Calculated properties

Y₄Cu₃Sb₈ in P4̄m2, spin-restricted
functional: r2SCAN+rVV10
formation energy: -0.76 eV/atom